DFT results

[PET-OMat-S (machine-learned potential)] (001)-oriented NbTiN2 surface (space group I4_1/amd, #141), film thickness 6.4 Å: surface energy per unit area = 0.85 J/m2
[optB88-vdW] Ta2ZrN3 (space group P-62m), (10-10) surface, 18.3 Å film (remark: doubtful: it includes the strain energy of another functional's geometry): surface energy per unit area = 3.08 J/m2
[revTPSS] (100)-oriented FeTeS surface (space group Pmn2_1, #31), film thickness 5.4 Å (remark: doubtful: it includes the strain energy of another functional's geometry): surface energy per unit area = 1.21 J/m2
[PBEsol+D3(BJ)] (100)-oriented tetragonal GeO2 surface, film thickness 6.6 Å (remark: doubtful: it includes the strain energy of another functional's geometry): surface energy per unit area = 1.53 J/m2
[PBE+D3(BJ)] Sn3Si2CGe4 (space group Imm2), (100) surface, 6.0 Å film (remark: doubtful: it includes the strain energy of another functional's geometry): surface energy per unit area = 0.93 J/m2
[PBE] (0001)-oriented β-Ge3N4 surface (space group P6_3/m, #176), film thickness 4.6 Å (remark: doubtful: it includes the strain energy of another functional's geometry): surface energy per unit area = 2.02 J/m2
[PBE] (001)-oriented FeNi surface (space group P2/m, #10), film thickness 22.6 Å: surface energy per unit area = 1.97 J/m2
[PBE+D3(BJ)] (110)-oriented zinc-blende GaP surface, film thickness 7.7 Å (remark: doubtful: it includes the strain energy of another functional's geometry): surface energy per unit area = 1.05 J/m2 [expt.: surface energy 0.94 J/m² ((110) face, fracture energy, fracture experiments)]